PBE+D3 gives the (010) monoclinic KO3Cl surface (space group No. 11) (11.2 Å film) an ionisation energy of 6.8 eV.
HSE06@PBE gives a sheet of CdI2-type MgI2 (space group P-3m1) (2 layers) an ionisation energy of 7.0 eV.
PBEsol gives the (11-20) surface of In3NPAs (space group P3m1) (7.9 Å film) an ionisation energy of 5.1 eV.
PBEsol predicts that the (110) strontium acetylide-I surface (5.8 Å film) has an ionisation energy of 4.6 eV.
PBE+D3 predicts that the (11-20) surface of hexagonal Li3P (space group P63/mmc) (6.3 Å film) has an ionisation energy of 4.2 eV.
r2SCAN gives the (001) CsGaS2-mC16 surface (8.3 Å film) an ionisation energy of 5.5 eV.
PBE predicts that the (010) surface of BiSI (space group Pnma) (8.3 Å film) has an ionisation energy of 6.0 eV. In experiments on BiSI (Pnma), the ionisation energy is 6.1 eV (approximate, BiOI contamination on sample surface).
r2SCAN predicts that the (11-20) CdPbSTe surface (space group No. 160) (4.2 Å film) has an ionisation energy of 5.3 eV.
PBEsol predicts that the (010) GaAl2As3 surface (space group No. 44) (18.1 Å film) has an ionisation energy of 5.2 eV.
PBEsol gives the (11-20) ordered In0.5Ga0.5Te surface (space group No. 166) (4.3 Å film) an ionisation energy of 5.2 eV.
HSE06@PBE predicts that the (001) surface of ZnSnO3 (space group C2/m) (6.0 Å film) has an ionisation energy of 8.9 eV.
HSE06@PBE predicts that the (11-20) In2AlSb3 surface (space group No. 156) (9.1 Å film) has an ionisation energy of 5.0 eV.
PBE gives the (11-20) Pb3C2Ge surface (space group No. 156) (4.0 Å film) an ionisation energy of 4.6 eV.
PBE gives a (11-20)-cut slab of yttrium monoaluminate (about 11 Å thick, with S for the outermost O) an ionisation energy of 7.4 eV.
SCAN gives the (0001) trigonal tellurium surface (space group No. 152) (11.9 Å film) an ionisation energy of 5.6 eV. Experimentally, Te (P3121) has an ionisation energy of 4.9 eV (photoemission threshold).
HSEsol gives a neutral Ga vacancy defect in a sheet of InGa2Al3Te6 (36-atom cell) (remark: doubtful) an ionisation energy of 5.6 eV.